DFT results

Hf₂TiO₆ (#71)
functional: PBE
remark: doubtful
hole conductivity effective mass (directional harmonic mean): 0.664 m_0

tetragonal hafnium oxide, +1.5% biaxial strain in the (001) plane
functional: PBE
E(ε) − E(0): 8.531 meV atom⁻¹
average of the two in-plane principal stresses (tension taken as positive): 8.127 GPa

hcp Cu (P63/mmc)
functional: revPBE
frequency of the lowest Γ-point optical mode (negative values denote imaginary frequencies): 101.0 cm⁻¹

SnO (tin monoxide) (#31), -1% biaxial strain in the (010) plane
functional: rVV10
hole conductivity effective mass (directional harmonic mean): 0.938 m_0
E(ε) − E(0): 1.094 meV atom⁻¹
average of the two in-plane principal stresses (tension taken as positive): -0.744 GPa